Simulation summary

- amorphous InGaZnO4 of low density (4.75 g/cm³), Zn atom (neighbours O at 1.87, 1.95, 2.17 and 2.27 Å; nearest metal Ga at 3.14 Å; 3.82 Å from the defect) at an O vacancy (charge +2; the missing O was bonded to 3 In and 1 Ga; nearest metals In at 2.0 Å, In at 2.2 Å, Ga at 2.4 Å, In at 2.8 Å and Zn at 3.6 Å): r²SCAN ΔSCF (remark: not checked against measurements; a learned potential made the glass; includes a lasting rearrangement of the glass; without the cell's charged background, about 0.2 eV higher per unit of positive charge) zinc 2p core-level binding energy minus its mean value in the film without defects 0.11 eV
- amorphous Ga-Zn-O with Ga:Zn = 1:5, Zn atom (neighbours O at 1.95, 2.05, 2.12 and 2.42 Å; H at 1.74 Å; nearest metal Ga at 2.96 Å; 1.74 Å from the defect) at an O vacancy with one H 2.3 Å away (charge -1; as H on metal; the missing O was bonded to 2 Ga and 1 Zn; the metals nearest to the vacant site are Ga at 1.6 Å, Ga at 1.8 Å, Zn at 2.5 Å, Zn at 2.9 Å and Zn at 3.3 Å): r²SCAN ΔSCF (remark: not checked against measurements; a learned potential made the glass; metals trap two of the electrons, and in HSE06 such forms are almost never as stable as charge +1; without the cell's charged background, about 0.2 eV higher per unit of positive charge) zinc 2p core-level binding energy minus its mean value in the film without defects 0.00 eV
- amorphous indium gallium zinc oxide with an atomic ratio of In:Ga:Zn = 5:1:6, Zn atom (neighbours O at 1.94, 2.00 and 2.01 Å; H at 1.73 Å; nearest metal Zn at 2.99 Å; 1.73 Å from the defect) at an O vacancy holding two H (charge 0; as two H on metals; the missing O was bonded to 4 Zn; nearest metals Zn at 1.9 Å, Zn at 1.9 Å, Zn at 1.9 Å, Zn at 2.2 Å and Ga at 3.5 Å): HSE06 ΔSCF on r²SCAN geometries (remark: not checked against measurements; a learned potential made the glass) zinc 2p core-level binding energy minus its mean value in the film without defects 0.26 eV
- amorphous In-Ga-Zn oxide (In:Ga:Zn = 1:1:2), Zn atom (neighbours O at 1.94, 1.99 and 2.03 Å; H at 1.67 Å; nearest metal Zn at 2.69 Å; 1.67 Å from the defect) at an O vacancy with one H 2.1 Å away (charge -1; as H on metal; the missing O was bonded to 1 Ga and 3 Zn; the metals nearest to the vacant site are Ga at 1.5 Å, Zn at 1.7 Å, Zn at 1.8 Å, Zn at 2.0 Å and Zn at 3.3 Å): HSE06 ΔSCF on r²SCAN geometries (remark: not checked against measurements; a learned potential made the glass; it may ionize in a larger cell; metals trap two of the electrons, and in HSE06 such forms are almost never as stable as charge +1; without the cell's charged background, about 0.2 eV higher per unit of positive charge) zinc 2p core-level binding energy minus its mean value in the film without defects -0.24 eV
- amorphous indium gallium zinc oxide with an atomic ratio of In:Ga:Zn = 1:1:4, Zn atom (neighbours O at 1.91 and 1.93 Å; H at 1.64 Å; nearest metal Zn at 2.57 Å; 1.64 Å from the defect) at an O vacancy with one H 2.9 Å away (charge -1; as H on metal; the missing O was bonded to 4 Zn; the metals nearest to the vacant site are Zn at 1.1 Å, Zn at 1.6 Å, Zn at 2.2 Å, Zn at 3.2 Å and Zn at 3.3 Å): HSE06 ΔSCF on r²SCAN geometries (remark: not checked against measurements; a learned potential made the glass; metals trap two of the electrons, and in HSE06 such forms are almost never as stable as charge +1; includes a lasting rearrangement of the glass; without the cell's charged background, about 0.2 eV higher per unit of positive charge) zinc 2p core-level binding energy minus its mean value in the film without defects 0.26 eV
- amorphous In-Zn-O with In:Zn = 1:2, metal atom (of those within 4 Å) whose 1s level changes most at an O vacancy (charge +2): HSE06 ΔSCF on r²SCAN geometries (remark: not checked against measurements; a learned potential made the glass; without the cell's charged background, about 0.2 eV higher per unit of positive charge; some sites include a lasting rearrangement of the glass) site-averaged Zn 2p CLS (22 Zn sites, site BE minus mean Zn BE in the defect-free film) 0.72 eV, Zn 2p XPS binding-energy shift from the element's average in the defect-free film (lowest of 22 sites occupied by Zn) -0.20 eV, Zn 2p binding energy minus its mean over Zn atoms in the defect-free film, highest of 22 sites where the atom in question is Zn 1.41 eV, site-averaged Zn 2p CLS in 3-fold oxygen coordination (15 sites, site BE minus mean Zn BE in the defect-free film) 0.91 eV, site-averaged Zn 2p CLS in 4-fold oxygen coordination (7 sites, site BE minus mean Zn BE in the defect-free film) 0.31 eV
- amorphous indium gallium zinc oxide with an atomic ratio of In:Ga:Zn = 1:3:6, Zn atom (neighbours O at 1.88, 1.90 and 1.93 Å; nearest metal Zn at 2.84 Å; 2.27 Å from the defect) at an O vacancy (charge +2; the missing O was bonded to 1 Ga and 2 Zn; nearest metals Zn at 2.3 Å, Zn at 2.4 Å, Zn at 2.9 Å, Ga at 3.0 Å and Ga at 3.1 Å): LAK ΔSCF on r²SCAN geometries (remark: not checked against measurements; a learned potential made the glass; includes a lasting rearrangement of the glass; without the cell's charged background, about 0.2 eV higher per unit of positive charge) zinc 2p core-level binding energy minus its mean value in the film without defects 0.65 eV
- amorphous In-Zn oxide (In:Zn = 1:3), Zn atom (neighbours O at 1.97, 1.99 and 2.03 Å; H at 1.59 Å; nearest metal Zn at 2.75 Å; 1.59 Å from the defect) at an O vacancy with one H 3.9 Å away (charge -1; as H on metal; the missing O was bonded to 1 In and 3 Zn; the metals nearest to the vacant site are Zn at 1.5 Å, Zn at 1.7 Å, Zn at 1.8 Å, Zn at 2.6 Å and Zn at 2.9 Å): r²SCAN ΔSCF (remark: not checked against measurements; a learned potential made the glass; metals trap two of the electrons, and in HSE06 such forms are almost never as stable as charge +1; without the cell's charged background, about 0.2 eV higher per unit of positive charge) zinc 2p core-level binding energy minus its mean value in the film without defects -0.11 eV
- amorphous In-Zn-O with In:Zn = 2:1, Zn atom (neighbours O at 2.11, 2.12, 2.15 and 2.25 Å; H at 1.64 Å; nearest metal Zn at 3.14 Å; 1.64 Å from the defect) at interstitial H (charge -1; as H on metal; nearest metals Zn at 1.6 Å, Zn at 2.4 Å, In at 2.7 Å, In at 3.3 Å and In at 3.4 Å): LAK ΔSCF on r²SCAN geometries (remark: not checked against measurements; a learned potential made the glass; usually not the lowest form at this charge; without the cell's charged background, about 0.2 eV higher per unit of positive charge) zinc 2p core-level binding energy minus its mean value in the film without defects 0.01 eV
- amorphous In-Zn-O with In:Zn = 1:5, Zn atom (neighbours O at 1.88, 1.89 and 1.89 Å; nearest metal Zn at 2.74 Å; 2.58 Å from the defect) at an O vacancy (charge +2; the missing O was bonded to 2 In and 2 Zn; nearest metals Zn at 2.0 Å, In at 2.4 Å, Zn at 2.6 Å, In at 2.9 Å and Zn at 3.3 Å): LAK ΔSCF on r²SCAN geometries (remark: not checked against measurements; a learned potential made the glass; without the cell's charged background, about 0.2 eV higher per unit of positive charge) zinc 2p core-level binding energy minus its mean value in the film without defects 0.70 eV